monoclinic SnIn2La2 (space group No. 12) | r²SCAN | calculated energy gap: 0.0 eV
tetragonal Ru9VNb2 (space group No. 123) | r²SCAN | spectral width of the hyperbolic regime: 0.00 eV | interband ε2 averaged over 800–2500 nm: 60
Rb6PbBr8 (space group R-3) | r²SCAN+rVV10 | calculated smallest direct gap: 4.48 eV | calculated band gap with SOC: 3.61 eV
tetragonal Sn3AlIr4Y2 (space group No. 115) | r²SCAN | formation energy: -0.7 eV per atom
triclinic Co4TeO8 (space group No. 2) | r²SCAN+U | depth of the other spin channel's band edge below the valence band maximum: 0.02 eV | fully spin-polarised energy range at the bottom of the conduction band: 0.26 eV
monoclinic Co2Ca3O7 (space group No. 9) | r²SCAN+U shifted to the HSE06 gap | calculated blueshift of the absorption onset from the bandgap: 0.05 eV | direct optical absorption onset E_onset at 10 μm⁻¹: 1.53 eV | α_direct at λ = 589 nm: 38 per μm | ideal solar cell efficiency η (thickness L = 0.5 μm, direct absorption): 32.3 %
monoclinic Bi3DyCa3 (space group No. 9) | r²SCAN+rVV10 | mh* along b: 0.24 m_e | mh at 3° to [100]: 0.25 m_e | effective hole mass along a direction tilted 3° from the normal to the a–b plane: 0.27 m_e
layered MnLi2O3 (space group No. 12) | r²SCAN+U | elastic tensor component C11: 312 GPa | elastic tensor component C12: 72.5 GPa | elastic tensor component C13: 39.6 GPa | elastic tensor component C22: 315 GPa | elastic tensor component C23: 38.2 GPa | elastic tensor component C33: 236 GPa